Relaxed structures from a DFT study of the reaction Ru(acac)2(CO)2* → Ru(acac)(CO)2* + acac* on Ru(0001) precovered with 13.2 Al per nm²

They can include metastable forms and reference structures, such as a clean host or a free molecule. Learned potentials proposed many of the starting structures, and made any amorphous part.

A slab (Al21Ru100), relaxed in rev-vdW-DF2 with the first 50 atoms held:
121
Lattice="13.5531 0 0 -6.7765 11.7373 0 0 0 30" pbc="T T F"
Ru 0 1.565 6
Ru 2.711 1.565 6
Ru 5.421 1.565 6
Ru 8.132 1.565 6
Ru 10.842 1.565 6
Ru -1.355 3.912 6
Ru 1.355 3.912 6
Ru 4.066 3.912 6
Ru 6.777 3.912 6
Ru 9.487 3.912 6
Ru -2.711 6.26 6
Ru 0 6.26 6
Ru 2.711 6.26 6
Ru 5.421 6.26 6
Ru 8.132 6.26 6
Ru -4.066 8.607 6
Ru -1.355 8.607 6
Ru 1.355 8.607 6
Ru 4.066 8.607 6
Ru 6.776 8.607 6
Ru -5.421 10.955 6
Ru -2.711 10.955 6
Ru 0 10.955 6
Ru 2.711 10.955 6
Ru 5.421 10.955 6
Ru 1.355 0.782 8.138
Ru 4.066 0.782 8.138
Ru 6.777 0.782 8.138
Ru 9.487 0.782 8.138
Ru 12.198 0.782 8.138
Ru 0 3.13 8.138
Ru 2.711 3.13 8.138
Ru 5.421 3.13 8.138
Ru 8.132 3.13 8.138
Ru 10.843 3.13 8.138
Ru -1.355 5.477 8.138
Ru 1.355 5.477 8.138
Ru 4.066 5.477 8.138
Ru 6.777 5.477 8.138
Ru 9.487 5.477 8.138
Ru -2.711 7.825 8.138
Ru 0 7.825 8.138
Ru 2.711 7.825 8.138
Ru 5.421 7.825 8.138
Ru 8.132 7.825 8.138
Ru -4.066 10.172 8.138
Ru -1.355 10.172 8.138
Ru 1.355 10.172 8.138
Ru 4.066 10.172 8.138
Ru 6.777 10.172 8.138
Ru 10.846 1.558 10.246
Ru -1.353 3.905 10.233
Ru 4.072 3.915 10.246
Ru 6.781 3.91 10.24
Ru 9.484 3.913 10.239
Ru -2.717 6.261 10.249
Ru 0.002 6.265 10.238
Ru 5.42 6.258 10.235
Ru 8.138 6.261 10.249
Ru -4.069 8.603 10.24
Ru -1.351 8.608 10.246
Ru 4.063 8.612 10.247
Ru 6.78 8.605 10.243
Ru -5.421 10.957 10.231
Ru -2.705 10.955 10.239
Ru 5.417 10.958 10.247
Ru 0.001 1.563 10.26
Ru 2.715 1.563 10.253
Ru 5.422 1.565 10.255
Ru 8.133 1.56 10.255
Ru 1.353 3.914 10.255
Ru 2.708 6.26 10.252
Ru 1.356 8.604 10.252
Ru 0.001 10.954 10.251
Ru 2.716 10.954 10.253
Ru 10.844 3.151 12.344
Ru -1.37 5.457 12.339
Ru 6.777 5.491 12.349
Ru -2.726 7.817 12.345
Ru 5.442 7.81 12.348
Ru -4.079 10.164 12.339
Ru 6.799 10.163 12.341
Ru 1.363 0.769 12.371
Ru 4.068 0.771 12.394
Ru 6.787 0.787 12.399
Ru 9.498 0.795 12.409
Ru 12.208 0.779 12.415
Ru -0.003 3.132 12.37
Ru 2.719 3.132 12.377
Ru 5.444 3.147 12.391
Ru 8.145 3.14 12.367
Ru 1.347 5.477 12.392
Ru 4.08 5.487 12.363
Ru 9.499 5.466 12.4
Ru -0.012 7.816 12.4
Ru 2.73 7.821 12.406
Ru 8.133 7.827 12.419
Ru -1.367 10.161 12.403
Ru 1.361 10.169 12.397
Ru 4.088 10.161 12.416
Al 2.684 1.549 14.477
Al 0.046 1.581 14.476
Al 5.422 1.618 14.49
Al 8.172 1.7 14.499
Al 10.902 1.794 14.481
Al 1.304 3.896 14.475
Al 4.158 4.003 14.47
Al 7.06 4.175 14.47
Al -2.63 4.607 14.452
Al -0.198 6.136 14.469
Al 2.748 6.224 14.489
Al 6.639 6.945 14.466
Al -3.98 7.02 14.473
Al -1.541 8.495 14.482
Al 4.265 8.5 14.489
Al 1.328 8.565 14.484
Al -5.425 9.572 14.457
Al -2.914 10.856 14.476
Al -0.04 10.943 14.488
Al 5.638 10.881 14.481
Al 2.781 10.975 14.484
